compound; space group; method; reflection dip wavelength λ_dip [nm]; dip reflectance [%]
La₄CoSnBi; Cmcm; r2SCAN; 420; 41
ZrTe₂; R3̄m; r2SCAN+rVV10; 480; 20
CaLaY₂As₄; P2/m; r2SCAN+rVV10; 390; 25
Ti2CAs; P63/mmc; r2SCAN; 500; 42
Ba₃Pt₂Ag₂Zn₄; P3̄m1; r2SCAN; 440; 46
TiCu2Zn; P4/mmm; r2SCAN; 570; 41
eta-carbide Nb₄Ni₂C; -; r2SCAN; 440; 52
CaCuZnSi₂; I4̄m2; r2SCAN; 610; 41
SrAg₂SnSi; I4mm; r2SCAN; 660; 34
La6Ge2PSe3; C2/m; r2SCAN+rVV10; 600; 27
Y₂RuAg; Fm3̄m; r2SCAN; 400; 40
LaCuSi; P6₃/mmc; r2SCAN; 500; 37